Relaxed structures from a DFT study of P substituting for Ru at the coincidence interface of RuAl(110) with N-terminated TiN(111)

They can include metastable forms and reference structures, such as a clean host or a free molecule. Learned potentials proposed many of the starting structures, and made any amorphous part.

A periodic cell (Al78N84PRu77Ti63), relaxed in r2SCAN with the first 68 atoms held:
303
Lattice="-2.9827 8.4365 0 -17.8964 -4.2182 0 0.0428 -0.6317 20.9972" pbc="T T T"
Ti -6.276 -0.769 17.341
Ti -1.321 0.802 17.264
Ti -15.205 1.019 17.34
Ti -4.257 1.421 17.283
Ti -18.213 1.636 17.342
Ti -11.225 5.445 17.327
Ti -3.301 6.458 17.33
Ti -16.229 -4.036 17.393
Ti -11.24 -2.417 17.398
Ti -17.233 -1.185 17.447
Ti -9.238 -0.168 17.371
Ti -12.188 0.432 17.402
Ti -7.21 2.055 17.411
Ti -16.2 3.789 17.416
Ti -5.223 4.242 17.444
Ti -8.235 4.855 17.353
Ti -6.272 7.06 17.384
Ti -14.247 -1.791 17.511
Ti -10.185 2.658 17.452
Ti -13.209 3.204 17.458
Ti -2.273 3.633 17.485
N -17.883 -4.485 18.329
N -19.894 1.172 18.316
N -3.921 3.05 18.325
N -17.866 3.3 18.32
N -6.909 3.782 18.322
N -18.877 -1.853 18.401
N -2.942 0.342 18.428
N -14.887 2.618 18.404
N -9.933 4.431 18.433
N -4.916 5.973 18.383
N -15.898 -2.361 18.492
N -10.828 -0.698 18.526
N -16.986 0.495 18.493
N -5.899 0.877 18.505
N -8.864 1.602 18.53
N -11.845 2.06 18.506
N -12.892 4.904 18.521
N -12.853 -2.908 18.565
N -7.933 -1.406 18.616
N -13.88 -0.031 18.613
N -7.905 6.545 18.618
Ru -12.301 -0.96 19.931
Ru -15.267 -0.964 19.99
Ru -9.402 -0.799 20.03
Ru -6.415 -0.804 19.986
Al -1.974 1.276 20.005
Ru -18.279 -0.886 20.083
Ru -3.489 -0.833 20.1
Al -13.861 1.266 20.127
Ru -9.4 3.31 20.069
Ru -12.399 3.364 20.076
Al -10.833 5.459 20.068
Al -16.813 -3.007 20.161
Al -10.811 -3.02 20.215
Al -19.839 1.221 20.199
Al -16.813 1.253 20.227
Al -10.934 1.277 20.153
Al -7.927 1.266 20.227
Al -4.974 1.277 20.187
Ru -18.278 3.332 20.22
Ru -3.528 3.348 20.229
Ru -15.349 3.351 20.187
Ru -6.46 3.392 20.171
Al -7.901 5.463 20.235
Al -4.966 5.511 20.235
Ru -3.383 7.598 20.181
Al -13.825 -3.034 20.267
Ru -18.412 -2.357 1.161
Ru -15.408 -2.356 1.216
Ru -12.378 -2.332 1.228
Al -16.873 -0.253 1.242
Al -13.903 -0.256 1.244
Ru -15.366 1.836 1.174
Ru -12.407 1.839 1.158
Ru -9.444 1.836 1.208
Ru -18.37 1.865 1.204
Ru -6.459 1.864 1.222
Ru -3.457 1.895 1.178
Al -13.858 3.976 1.247
Al -10.914 3.969 1.214
Ru -12.38 6.115 1.187
Ru -9.46 6.098 1.159
Ru -6.481 6.095 1.249
Ru -3.479 6.082 1.209
Al -10.921 -0.241 1.271
Al -7.912 -0.237 1.288
Al -4.971 -0.23 1.28
Al -2.029 -0.239 1.258
Al -19.898 3.971 1.304
Al -16.862 3.975 1.315
Al -7.977 3.973 1.279
Al -4.992 3.987 1.349
Al -1.933 3.985 1.264
Al -16.918 -2.354 3.313
Al -13.89 -2.352 3.337
Al -10.885 -2.349 3.345
Ru -18.374 -0.241 3.347
Ru -15.4 -0.247 3.333
Ru -12.405 -0.241 3.345
Al -19.868 1.874 3.334
Al -16.875 1.871 3.325
Al -13.913 1.866 3.286
Al -10.913 1.866 3.33
Al -7.938 1.867 3.348
Al -4.942 1.871 3.332
Al -1.983 1.871 3.322
Ru -15.374 3.977 3.346
Ru -12.398 3.978 3.327
Ru -9.44 3.974 3.341
Al -10.914 6.085 3.349
Al -7.974 6.085 3.347
Al -4.959 6.082 3.342
Ru -9.416 -0.241 3.377
Ru -6.45 -0.243 3.375
Ru -3.474 -0.237 3.358
Ru -18.376 3.982 3.364
Ru -6.466 3.973 3.383
Ru -3.451 3.976 3.365
Ru -3.487 8.199 3.35
Ru -15.407 -2.355 5.411
Ru -18.394 -2.345 5.441
Ru -12.385 -2.347 5.439
Ru -18.371 1.875 5.45
Ru -15.388 1.873 5.446
Ru -12.465 1.871 5.371
Al -19.88 3.98 5.449
Ru -6.447 6.085 5.443
Ru -3.462 6.089 5.448
Ru -9.416 -2.322 5.487
Al -13.914 -0.256 5.45
Al -16.89 -0.236 5.468
Al -10.902 -0.229 5.472
Al -7.921 -0.236 5.529
Al -4.961 -0.25 5.482
Al -1.993 -0.239 5.46
Ru -9.396 1.874 5.475
Ru -6.417 1.868 5.457
Ru -3.466 1.875 5.467
Al -16.856 3.983 5.464
Al -13.89 3.996 5.469
Al -10.929 3.98 5.461
Al -7.944 3.982 5.482
Al -4.939 3.983 5.47
Al -1.971 3.985 5.472
Ru -9.438 6.074 5.488
Al -11.02 1.888 7.304
Al -13.906 -2.35 7.448
Al -16.903 -2.341 7.481
Al -19.863 1.884 7.545
Al -16.902 1.877 7.544
Al -13.904 1.864 7.547
Al -7.814 1.889 7.526
Al -2.003 1.871 7.543
Al -7.96 6.068 7.531
Al -4.934 6.093 7.532
Al -10.861 -2.339 7.554
Ru -3.481 -0.274 7.61
Ru -0.505 -0.254 7.563
Ru -18.402 -0.209 7.612
Ru -15.398 -0.229 7.59
Ru -12.405 -0.248 7.57
Al -4.932 1.88 7.572
Ru -18.37 3.98 7.562
Ru -15.36 3.971 7.621
Ru -12.407 3.973 7.615
Ru -6.413 4.009 7.597
Ru -3.452 4.012 7.628
Al -10.908 6.099 7.568
Ru -6.403 -0.247 7.673
Ru -9.418 3.913 7.675
Ru -9.421 -0.086 7.799
P -9.732 1.69 9.517
Al -19.906 4.036 9.525
Ru -12.524 -2.467 9.564
Ru -18.385 -2.346 9.61
Ru -15.445 -2.346 9.581
Al -11.047 -0.5 9.632
Al -16.905 -0.252 9.572
Al -7.831 -0.254 9.642
Al -13.889 -0.233 9.601
Al -2.018 -0.184 9.576
Ru -12.15 1.839 9.58
Al -16.955 3.945 9.615
Al -7.836 3.982 9.587
Al -4.864 3.957 9.637
Ru -9.375 -2.384 9.714
Al -4.959 -0.255 9.735
Ru -15.416 1.889 9.689
Ru -6.351 1.919 9.727
Ru -3.425 1.851 9.701
Al -1.969 3.945 9.658
Al -10.912 4.005 9.651
Ru -18.479 1.948 9.788
Al -13.834 3.917 9.793
Ru -9.388 5.989 9.81
Ru -6.401 6.037 9.764
Ru -3.521 6.178 9.869
N -9.061 1.501 11.144
N -7.952 -1.339 11.203
N -0.009 -0.332 11.227
N -1.959 5.228 11.184
N -7.903 6.608 11.198
N -2.962 0.298 11.266
N -16.756 0.472 11.322
N -4 3.138 11.284
N -17.839 3.329 11.306
N -7.009 3.561 11.266
N -9.916 4.32 11.294
N -5.006 5.886 11.266
N -18.844 -1.642 11.401
N -5.926 0.765 11.35
N -14.838 2.811 11.402
N -12.883 4.847 11.37
N -12.852 -2.972 11.462
N -15.876 -2.323 11.472
N -10.906 -0.734 11.482
N -13.852 -0.176 11.485
N -11.916 2.12 11.524
Ti -2.634 1.997 12.33
Ti -16.498 2.163 12.342
Ti -19.493 2.771 12.287
Ti -14.524 -3.425 12.394
Ti -17.536 -2.812 12.389
Ti -9.576 -1.862 12.432
Ti -7.602 0.332 12.434
Ti -10.621 0.945 12.439
Ti -13.561 1.549 12.361
Ti -5.662 2.543 12.353
Ti -8.643 3.162 12.408
Ti -3.652 4.765 12.399
Ti -6.611 5.366 12.412
Ti -4.606 7.616 12.395
Ti -12.547 -1.272 12.455
Ti -15.528 -0.662 12.466
Ti -4.622 -0.241 12.471
Ti -18.527 -0.038 12.454
Ti -11.581 3.773 12.514
Ti -14.519 4.389 12.538
Ti -9.573 5.981 12.451
N -1.317 0.836 13.637
N -18.192 1.655 13.632
N -2.297 3.654 13.648
N -5.284 4.224 13.633
N -8.257 4.836 13.642
N -3.289 6.45 13.605
N -6.277 7.033 13.637
N -16.219 -4.022 13.667
N -14.208 -1.815 13.742
N -17.198 -1.185 13.696
N -6.294 -0.781 13.669
N -9.249 -0.169 13.691
N -15.203 1.038 13.706
N -4.289 1.442 13.653
N -7.283 2.016 13.655
N -10.226 2.623 13.714
N -16.2 3.831 13.73
N -11.228 5.461 13.695
N -11.22 -2.385 13.755
N -12.233 0.422 13.752
N -13.206 3.227 13.755
Ti -17.868 -4.551 14.816
Ti -2.969 0.264 14.84
Ti -15.881 -2.314 14.934
Ti -18.878 -1.714 14.867
Ti -7.917 -1.309 14.9
Ti -10.862 -0.722 14.933
Ti -13.864 -0.135 14.937
Ti -16.869 0.49 14.9
Ti -5.961 0.887 14.875
Ti -19.869 1.114 14.861
Ti -8.909 1.501 14.929
Ti -14.863 2.696 14.936
Ti -3.947 3.105 14.858
Ti -17.856 3.288 14.861
Ti -6.931 3.698 14.861
Ti -9.897 4.326 14.911
Ti -4.985 5.925 14.863
Ti -7.95 6.529 14.868
Ti -12.894 -2.908 14.977
Ti -11.897 2.107 14.953
Ti -12.879 4.942 14.959
N -1.645 -0.855 16.044
N -14.533 -3.438 16.128
N -17.536 -2.853 16.061
N -4.62 -0.26 16.097
N -18.539 -0.061 16.1
N -7.591 0.373 16.144
N -2.633 1.976 16.052
N -16.542 2.162 16.106
N -5.606 2.58 16.082
N -19.53 2.79 16.052
N -8.582 3.187 16.115
N -11.557 3.767 16.146
N -3.623 4.777 16.055
N -6.605 5.401 16.072
N -9.569 6.006 16.108
N -9.566 -1.83 16.158
N -12.553 -1.253 16.192
N -15.545 -0.679 16.167
N -10.561 0.976 16.162
N -13.548 1.544 16.152
N -14.529 4.361 16.158

A periodic cell (Al78N84PRu77Ti63), relaxed in r2SCAN with the first 68 atoms held:
303
Lattice="-2.9827 8.4365 0 -17.8964 -4.2182 0 0.0428 -0.6317 20.9972" pbc="T T T"
Ti -6.276 -0.769 17.341
Ti -1.321 0.802 17.264
Ti -15.205 1.019 17.34
Ti -4.257 1.421 17.283
Ti -18.213 1.636 17.342
Ti -11.225 5.445 17.327
Ti -3.301 6.458 17.33
Ti -16.229 -4.036 17.393
Ti -11.24 -2.417 17.398
Ti -17.233 -1.185 17.447
Ti -9.238 -0.168 17.371
Ti -12.188 0.432 17.402
Ti -7.21 2.055 17.411
Ti -16.2 3.789 17.416
Ti -5.223 4.242 17.444
Ti -8.235 4.855 17.353
Ti -6.272 7.06 17.384
Ti -14.247 -1.791 17.511
Ti -10.185 2.658 17.452
Ti -13.209 3.204 17.458
Ti -2.273 3.633 17.485
N -17.883 -4.485 18.329
N -19.894 1.172 18.316
N -3.921 3.05 18.325
N -17.866 3.3 18.32
N -6.909 3.782 18.322
N -18.877 -1.853 18.401
N -2.942 0.342 18.428
N -14.887 2.618 18.404
N -9.933 4.431 18.433
N -4.916 5.973 18.383
N -15.898 -2.361 18.492
N -10.828 -0.698 18.526
N -16.986 0.495 18.493
N -5.899 0.877 18.505
N -8.864 1.602 18.53
N -11.845 2.06 18.506
N -12.892 4.904 18.521
N -12.853 -2.908 18.565
N -7.933 -1.406 18.616
N -13.88 -0.031 18.613
N -7.905 6.545 18.618
Ru -12.301 -0.96 19.931
Ru -15.267 -0.964 19.99
Ru -9.402 -0.799 20.03
Ru -6.415 -0.804 19.986
Al -1.974 1.276 20.005
Ru -18.279 -0.886 20.083
Ru -3.489 -0.833 20.1
Al -13.861 1.266 20.127
Ru -9.4 3.31 20.069
Ru -12.399 3.364 20.076
Al -10.833 5.459 20.068
Al -16.813 -3.007 20.161
Al -10.811 -3.02 20.215
Al -19.839 1.221 20.199
Al -16.813 1.253 20.227
Al -10.934 1.277 20.153
Al -7.927 1.266 20.227
Al -4.974 1.277 20.187
Ru -18.278 3.332 20.22
Ru -3.528 3.348 20.229
Ru -15.349 3.351 20.187
Ru -6.46 3.392 20.171
Al -7.901 5.463 20.235
Al -4.966 5.511 20.235
Ru -3.383 7.598 20.181
Al -13.825 -3.034 20.267
Ru -18.417 -2.342 1.166
Ru -15.419 -2.347 1.217
Ru -12.382 -2.322 1.22
Al -13.916 -0.247 1.243
Ru -15.37 1.846 1.18
Ru -12.416 1.847 1.155
Ru -9.448 1.849 1.203
Ru -18.379 1.879 1.207
Ru -6.459 1.88 1.218
Ru -3.458 1.911 1.182
Al -13.868 3.985 1.242
Al -10.921 3.981 1.202
Ru -12.387 6.127 1.182
Ru -9.461 6.111 1.152
Ru -3.482 6.094 1.217
Al -16.886 -0.241 1.254
Al -10.933 -0.23 1.256
Al -7.915 -0.225 1.273
Al -4.964 -0.216 1.273
Al -2.028 -0.225 1.263
Al -19.909 3.984 1.315
Al -16.872 3.985 1.319
Al -7.977 3.987 1.273
Al -1.94 4 1.28
Ru -6.477 6.108 1.251
Al -4.986 4.003 1.356
Al -16.941 -2.329 3.328
Al -13.886 -2.331 3.306
Al -10.909 -2.33 3.335
Ru -15.413 -0.219 3.338
Ru -12.416 -0.217 3.334
Ru -9.433 -0.222 3.35
Ru -6.453 -0.213 3.347
Al -16.905 1.893 3.33
Al -13.909 1.887 3.313
Al -10.929 1.888 3.309
Al -7.944 1.891 3.337
Al -4.951 1.901 3.336
Al -1.995 1.898 3.334
Ru -15.383 3.998 3.345
Ru -12.409 3.996 3.31
Ru -9.449 4 3.324
Al -10.922 6.109 3.321
Al -7.972 6.111 3.329
Ru -18.394 -0.216 3.372
Ru -3.48 -0.208 3.364
Ru -0.518 -0.208 3.369
Al -19.884 1.9 3.364
Ru -18.392 4.005 3.374
Ru -6.47 4 3.381
Ru -3.46 4.008 3.397
Al -4.957 6.11 3.363
Ru -15.368 -2.304 5.37
Ru -12.417 -2.315 5.445
Ru -9.436 -2.319 5.437
Al -13.906 -0.186 5.444
Al -10.927 -0.205 5.448
Ru -15.423 1.914 5.425
Ru -12.413 1.914 5.399
Ru -9.43 1.909 5.42
Al -10.937 4.016 5.445
Ru -9.448 6.124 5.439
Ru -6.469 6.128 5.445
Ru -18.44 -2.306 5.496
Al -16.922 -0.202 5.478
Al -7.934 -0.2 5.457
Al -4.981 -0.201 5.467
Al -2.01 -0.201 5.488
Ru -18.396 1.887 5.497
Ru -6.45 1.912 5.46
Ru -3.5 1.918 5.479
Al -19.89 4.022 5.461
Al -16.889 4.011 5.473
Al -13.909 4.015 5.454
Al -7.958 4.018 5.457
Al -4.954 4.033 5.495
Al -1.995 4.027 5.539
Ru -3.474 6.142 5.51
Al -16.811 -2.295 7.311
Al -13.904 1.925 7.443
Al -13.938 -2.28 7.515
Al -10.894 -2.3 7.541
Al -10.907 1.905 7.458
Al -7.926 1.919 7.519
Al -10.934 6.123 7.521
Al -7.988 6.121 7.517
Ru -12.416 -0.192 7.57
Ru -9.419 -0.205 7.554
Ru -6.456 -0.214 7.623
Ru -3.527 -0.231 7.614
Ru -15.414 -0.146 7.568
Al -19.888 1.918 7.603
Al -16.941 1.944 7.553
Al -5.001 1.919 7.575
Al -2.116 1.903 7.577
Ru -18.414 4.046 7.6
Ru -15.403 4.05 7.599
Ru -12.428 4.018 7.589
Ru -9.438 4.024 7.572
Ru -6.453 4.058 7.593
Al -4.954 6.145 7.556
Ru -0.52 -0.142 7.653
Ru -3.487 4.041 7.713
Ru -18.413 -0.293 7.841
P -18.053 -2.013 9.507
Ru -12.502 -2.326 9.599
Ru -15.657 -2.203 9.578
Al -13.905 -0.165 9.583
Al -10.905 -0.226 9.552
Al -7.952 -0.189 9.572
Al -2.109 -0.199 9.564
Al -16.748 0.131 9.627
Ru -12.336 1.929 9.564
Ru -9.384 1.866 9.639
Ru -15.281 2.101 9.592
Al -10.884 3.977 9.588
Al -7.934 3.976 9.571
Al -19.918 4.093 9.607
Ru -9.362 -2.31 9.713
Al -5.08 -0.242 9.687
Ru -6.459 1.944 9.702
Al -4.963 3.999 9.684
Al -16.976 4.107 9.669
Al -13.813 4.104 9.734
Ru -3.575 1.828 9.755
Ru -18.49 2.029 9.803
Al -2.089 3.946 9.808
Ru -9.446 6.047 9.806
Ru -6.476 6.054 9.763
Ru -3.552 6.266 9.91
N -18.781 -1.694 11.098
N -7.933 -1.322 11.172
N -19.827 1.013 11.225
N -7.925 6.608 11.19
N -2.877 0.319 11.255
N -5.92 0.777 11.332
N -3.964 3.184 11.276
N -17.825 3.347 11.328
N -6.974 3.609 11.262
N -20.82 3.846 11.294
N -9.942 4.327 11.274
N -5.029 5.879 11.277
N -10.923 -0.779 11.386
N -14.864 2.79 11.416
N -12.905 4.868 11.362
N -12.869 -2.995 11.457
N -15.866 -2.389 11.527
N -13.861 -0.193 11.472
N -16.803 0.378 11.472
N -8.926 1.41 11.473
N -11.927 2.138 11.473
Ti -10.621 0.958 12.343
Ti -13.569 1.555 12.339
Ti -2.635 1.978 12.335
Ti -16.499 2.138 12.321
Ti -5.657 2.537 12.327
Ti -19.459 2.731 12.309
Ti -9.572 -1.862 12.424
Ti -12.53 -1.273 12.445
Ti -15.497 -0.701 12.448
Ti -4.607 -0.236 12.438
Ti -8.631 3.147 12.378
Ti -3.642 4.768 12.412
Ti -6.598 5.374 12.431
Ti -4.576 7.608 12.368
Ti -14.496 -3.451 12.46
Ti -17.493 -2.873 12.472
Ti -18.478 -0.076 12.453
Ti -7.609 0.341 12.457
Ti -11.587 3.776 12.496
Ti -14.523 4.382 12.545
Ti -9.56 5.977 12.455
N -1.314 0.828 13.626
N -4.274 1.443 13.625
N -18.187 1.617 13.642
N -2.279 3.632 13.633
N -5.277 4.222 13.636
N -8.25 4.831 13.649
N -3.285 6.439 13.617
N -6.271 7.035 13.634
N -16.213 -4.042 13.694
N -11.218 -2.384 13.742
N -17.201 -1.219 13.706
N -6.267 -0.798 13.675
N -9.247 -0.193 13.713
N -12.217 0.413 13.737
N -15.193 1.016 13.717
N -7.253 2.023 13.671
N -10.236 2.621 13.707
N -13.206 3.218 13.743
N -16.193 3.811 13.738
N -11.226 5.457 13.688
N -14.199 -1.822 13.758
Ti -17.874 -4.567 14.838
Ti -2.959 0.256 14.826
Ti -3.93 3.1 14.846
Ti -15.887 -2.32 14.948
Ti -18.887 -1.731 14.875
Ti -7.9 -1.329 14.91
Ti -10.854 -0.727 14.922
Ti -13.859 -0.148 14.941
Ti -16.862 0.464 14.892
Ti -5.928 0.878 14.87
Ti -19.861 1.079 14.866
Ti -8.909 1.492 14.924
Ti -11.894 2.093 14.935
Ti -14.865 2.693 14.933
Ti -17.86 3.268 14.867
Ti -6.924 3.703 14.868
Ti -9.896 4.325 14.903
Ti -4.985 5.918 14.876
Ti -7.947 6.527 14.888
Ti -12.882 -2.916 14.991
Ti -12.872 4.931 14.95
N -14.528 -3.45 16.131
N -17.535 -2.861 16.067
N -1.646 -0.86 16.052
N -4.615 -0.26 16.099
N -18.535 -0.074 16.101
N -7.582 0.37 16.14
N -13.544 1.539 16.148
N -2.633 1.97 16.051
N -16.537 2.15 16.107
N -5.607 2.575 16.078
N -19.527 2.776 16.055
N -8.581 3.182 16.113
N -11.556 3.76 16.139
N -3.623 4.771 16.059
N -6.596 5.392 16.079
N -9.564 5.998 16.11
N -9.564 -1.832 16.153
N -12.55 -1.254 16.192
N -15.536 -0.684 16.176
N -10.561 0.973 16.157
N -14.522 4.354 16.16

A periodic cell (Al78N84PRu77Ti63), relaxed in r2SCAN with the first 68 atoms held:
303
Lattice="-2.9827 8.4365 0 -17.8964 -4.2182 0 0.0428 -0.6317 20.9972" pbc="T T T"
Ti -6.276 -0.769 17.341
Ti -1.321 0.802 17.264
Ti -15.205 1.019 17.34
Ti -4.257 1.421 17.283
Ti -18.213 1.636 17.342
Ti -11.225 5.445 17.327
Ti -3.301 6.458 17.33
Ti -16.229 -4.036 17.393
Ti -11.24 -2.417 17.398
Ti -17.233 -1.185 17.447
Ti -9.238 -0.168 17.371
Ti -12.188 0.432 17.402
Ti -7.21 2.055 17.411
Ti -16.2 3.789 17.416
Ti -5.223 4.242 17.444
Ti -8.235 4.855 17.353
Ti -6.272 7.06 17.384
Ti -14.247 -1.791 17.511
Ti -10.185 2.658 17.452
Ti -13.209 3.204 17.458
Ti -2.273 3.633 17.485
N -17.883 -4.485 18.329
N -19.894 1.172 18.316
N -3.921 3.05 18.325
N -17.866 3.3 18.32
N -6.909 3.782 18.322
N -18.877 -1.853 18.401
N -2.942 0.342 18.428
N -14.887 2.618 18.404
N -9.933 4.431 18.433
N -4.916 5.973 18.383
N -15.898 -2.361 18.492
N -10.828 -0.698 18.526
N -16.986 0.495 18.493
N -5.899 0.877 18.505
N -8.864 1.602 18.53
N -11.845 2.06 18.506
N -12.892 4.904 18.521
N -12.853 -2.908 18.565
N -7.933 -1.406 18.616
N -13.88 -0.031 18.613
N -7.905 6.545 18.618
Ru -12.301 -0.96 19.931
Ru -15.267 -0.964 19.99
Ru -9.402 -0.799 20.03
Ru -6.415 -0.804 19.986
Al -1.974 1.276 20.005
Ru -18.279 -0.886 20.083
Ru -3.489 -0.833 20.1
Al -13.861 1.266 20.127
Ru -9.4 3.31 20.069
Ru -12.399 3.364 20.076
Al -10.833 5.459 20.068
Al -16.813 -3.007 20.161
Al -10.811 -3.02 20.215
Al -19.839 1.221 20.199
Al -16.813 1.253 20.227
Al -10.934 1.277 20.153
Al -7.927 1.266 20.227
Al -4.974 1.277 20.187
Ru -18.278 3.332 20.22
Ru -3.528 3.348 20.229
Ru -15.349 3.351 20.187
Ru -6.46 3.392 20.171
Al -7.901 5.463 20.235
Al -4.966 5.511 20.235
Ru -3.383 7.598 20.181
Al -13.825 -3.034 20.267
Ru -18.4 -2.344 1.169
Ru -15.403 -2.348 1.222
Ru -12.375 -2.326 1.227
Al -16.865 -0.242 1.248
Al -13.901 -0.25 1.248
Ru -15.359 1.846 1.18
Ru -12.408 1.842 1.155
Ru -9.434 1.845 1.198
Ru -18.364 1.88 1.208
Ru -6.448 1.877 1.217
Ru -3.445 1.906 1.179
Al -13.861 3.981 1.248
Al -10.912 3.976 1.201
Ru -12.377 6.122 1.181
Ru -9.453 6.108 1.151
Ru -6.467 6.108 1.244
Ru -3.469 6.095 1.211
Al -10.921 -0.235 1.259
Al -7.9 -0.229 1.271
Al -4.953 -0.217 1.269
Al -2.013 -0.226 1.26
Al -19.89 3.985 1.315
Al -16.856 3.985 1.326
Al -7.963 3.985 1.268
Al -4.976 4 1.347
Al -1.924 3.997 1.267
Al -16.888 -2.331 3.345
Al -10.889 -2.339 3.341
Ru -15.389 -0.225 3.338
Ru -12.389 -0.231 3.337
Ru -9.401 -0.228 3.346
Ru -6.425 -0.216 3.346
Al -19.854 1.899 3.341
Al -16.864 1.889 3.333
Al -13.899 1.878 3.318
Al -10.89 1.88 3.284
Al -7.915 1.887 3.336
Al -4.924 1.898 3.335
Al -1.967 1.894 3.328
Ru -12.387 3.99 3.31
Ru -9.421 3.998 3.315
Al -10.898 6.104 3.32
Al -7.944 6.108 3.321
Al -4.941 6.108 3.343
Al -13.881 -2.335 3.353
Ru -18.364 -0.219 3.354
Ru -3.455 -0.21 3.354
Ru -0.484 -0.21 3.367
Ru -18.361 4.008 3.389
Ru -15.364 3.992 3.363
Ru -6.444 3.996 3.372
Ru -3.434 4.001 3.372
Ru -9.398 -2.322 5.432
Al -13.861 -0.211 5.425
Al -10.888 -0.222 5.446
Ru -12.344 1.911 5.351
Ru -9.388 1.901 5.414
Al -10.879 4.022 5.425
Al -7.917 4.011 5.448
Ru -9.396 6.129 5.43
Ru -6.431 6.124 5.436
Ru -12.373 -2.353 5.483
Ru -18.38 -2.313 5.454
Ru -15.352 -2.308 5.464
Al -16.889 -0.211 5.471
Al -7.888 -0.204 5.458
Al -4.933 -0.198 5.468
Al -1.978 -0.202 5.468
Ru -18.36 1.911 5.461
Ru -15.395 1.896 5.485
Ru -6.405 1.907 5.462
Ru -3.45 1.915 5.476
Al -19.843 4.029 5.484
Al -16.844 4.01 5.509
Al -13.879 3.999 5.464
Al -4.922 4.022 5.471
Al -1.95 4.023 5.493
Ru -3.443 6.13 5.459
Al -13.76 1.891 7.327
Al -10.864 1.907 7.449
Al -16.876 -2.3 7.478
Al -10.854 -2.311 7.544
Ru -9.361 -0.203 7.544
Al -19.851 1.937 7.548
Al -7.872 1.917 7.517
Ru -12.356 4.033 7.54
Al -10.866 6.134 7.503
Al -7.935 6.124 7.516
Al -4.925 6.131 7.535
Al -13.812 -2.329 7.576
Ru -15.351 -0.179 7.567
Ru -12.382 -0.197 7.567
Ru -6.382 -0.205 7.636
Ru -3.467 -0.231 7.614
Ru -0.493 -0.208 7.584
Al -16.932 1.914 7.574
Al -4.931 1.922 7.586
Al -1.996 1.915 7.553
Ru -18.316 4.024 7.629
Ru -9.378 4.024 7.559
Ru -6.402 4.05 7.586
Ru -3.443 4.052 7.645
Ru -18.369 -0.16 7.654
Ru -15.315 3.868 7.888
Al -10.841 -0.175 9.531
Ru -12.357 1.947 9.538
Al -19.904 4.092 9.55
Ru -18.369 -2.285 9.605
Ru -15.482 -2.241 9.58
Al -13.864 -0.232 9.595
Al -7.873 -0.15 9.574
Al -16.856 -0.123 9.604
Al -2.012 -0.144 9.587
Ru -9.349 1.876 9.617
Al -10.815 3.981 9.565
Al -7.875 3.997 9.565
Ru -12.333 -2.251 9.706
Ru -9.245 -2.245 9.699
Al -4.975 -0.197 9.73
Ru -3.424 1.886 9.716
Ru -6.403 1.956 9.721
P -14.752 2.204 9.664
Al -4.884 3.988 9.652
Al -1.978 3.98 9.676
Al -13.596 4.258 9.669
Ru -18.555 1.998 9.809
Al -16.957 4.163 9.776
Ru -9.391 6.064 9.802
Ru -6.42 6.07 9.763
Ru -3.521 6.217 9.873
N -7.915 -1.304 11.172
N -0.015 -0.334 11.245
N -1.986 5.237 11.206
N -7.908 6.602 11.199
N -10.99 -0.802 11.341
N -2.969 0.307 11.266
N -14.949 2.653 11.331
N -4.003 3.148 11.299
N -17.821 3.312 11.311
N -6.987 3.596 11.275
N -9.952 4.327 11.285
N -5.01 5.884 11.263
N -12.927 -3.04 11.447
N -18.877 -1.655 11.4
N -16.874 0.486 11.378
N -5.917 0.78 11.355
N -12.894 4.877 11.361
N -15.899 -2.349 11.491
N -13.887 -0.15 11.479
N -8.942 1.404 11.466
N -11.975 2.131 11.489
Ti -10.645 0.949 12.312
Ti -5.666 2.54 12.347
Ti -19.515 2.754 12.278
Ti -14.565 -3.438 12.449
Ti -17.557 -2.817 12.395
Ti -9.585 -1.864 12.422
Ti -15.554 -0.654 12.386
Ti -2.647 1.996 12.351
Ti -8.643 3.14 12.375
Ti -3.668 4.755 12.425
Ti -6.617 5.366 12.415
Ti -4.62 7.612 12.396
Ti -12.574 -1.278 12.454
Ti -4.628 -0.244 12.474
Ti -18.538 -0.06 12.481
Ti -7.615 0.344 12.458
Ti -13.558 1.529 12.453
Ti -16.565 2.121 12.47
Ti -11.591 3.765 12.483
Ti -14.552 4.376 12.479
Ti -9.571 5.972 12.456
N -1.33 0.83 13.648
N -5.291 4.225 13.642
N -8.26 4.828 13.648
N -3.302 6.449 13.615
N -6.284 7.029 13.638
N -16.232 -4.028 13.683
N -11.24 -2.4 13.712
N -14.231 -1.812 13.744
N -17.211 -1.192 13.704
N -6.289 -0.8 13.684
N -9.272 -0.198 13.701
N -12.232 0.4 13.728
N -15.219 1.013 13.724
N -4.301 1.437 13.663
N -18.227 1.639 13.656
N -7.274 2.018 13.681
N -10.253 2.614 13.703
N -13.232 3.224 13.735
N -2.32 3.644 13.665
N -16.199 3.817 13.724
N -11.24 5.456 13.679
Ti -17.872 -4.553 14.819
Ti -2.981 0.254 14.843
Ti -15.896 -2.316 14.941
Ti -7.918 -1.329 14.906
Ti -10.89 -0.733 14.909
Ti -13.903 -0.148 14.943
Ti -16.871 0.472 14.917
Ti -5.963 0.872 14.89
Ti -19.861 1.11 14.862
Ti -8.93 1.487 14.92
Ti -11.904 2.089 14.939
Ti -1.014 2.492 14.884
Ti -14.874 2.702 14.941
Ti -3.956 3.101 14.87
Ti -17.865 3.282 14.884
Ti -6.938 3.703 14.866
Ti -9.913 4.327 14.897
Ti -12.888 4.925 14.929
Ti -4.995 5.924 14.872
Ti -7.947 6.529 14.886
Ti -12.894 -2.939 14.968
N -1.651 -0.857 16.049
N -14.54 -3.437 16.13
N -17.542 -2.857 16.064
N -9.577 -1.835 16.145
N -4.624 -0.262 16.105
N -18.549 -0.07 16.109
N -7.599 0.367 16.144
N -13.55 1.539 16.148
N -2.64 1.972 16.061
N -16.546 2.156 16.113
N -5.618 2.576 16.085
N -19.539 2.788 16.06
N -8.593 3.182 16.111
N -11.562 3.761 16.136
N -3.631 4.774 16.06
N -6.602 5.393 16.08
N -9.574 5.995 16.108
N -12.56 -1.259 16.185
N -15.551 -0.686 16.177
N -10.572 0.966 16.154
N -14.531 4.357 16.156
